According to DFT-HSE06, one Cl atom replacing one O atom in a-InGaZnO4 at a reduced density of 4.75 g/cm³ (at an O site originally bonded to Zn at 1.95 Å, Zn at 2.00 Å, Zn at 2.05 Å, In at 2.06 Å) (remark: a learned potential made the glass; not checked against measurements; one site in one model; includes a lasting rearrangement of the glass) has a Fermi level, counted upwards from the conduction band minimum, at which the ion takes two electrons and parts into a neutral O vacancy and a distant ion (charge +1) of 0.09 eV.

According to DFT-r2SCAN, a substitutional fluorine impurity (F_O) in an amorphous oxide of Ga and Zn in the atomic ratio 5:1 (at an O site originally bonded to Ga at 1.90 Å, Ga at 1.92 Å, Zn at 2.01 Å, Zn at 2.12 Å) (remark: a learned potential made the glass; not checked against measurements; one site in one model; includes a lasting rearrangement of the glass) has a Fermi level, counted upwards from the conduction band minimum, at which the ion takes two electrons and parts into a neutral O vacancy and a distant ion (charge +1) of 0.61 eV.

At the DFT-HSE06 level, the F_O defect in amorphous Ga2O3 (at an O site originally bonded to Ga at 1.83 Å, Ga at 1.93 Å, Ga at 1.95 Å) (remark: a learned potential made the glass; not checked against measurements; one site in one model) shows a Fermi level, counted upwards from the conduction band minimum, at which the ion takes two electrons and parts into a neutral O vacancy and a distant ion (charge +1) of 0.28 eV.